According to DFT (r2SCAN), Zr12V12BC17 (space group C2/m, no. 12) (spin-unpolarized) has a volume per atom of 12 Å^3/atom.
According to DFT (r2SCAN), Pd4Cu3Si (space group I4/mmm, no. 139) has a volume per atom of 13 Å^3/atom.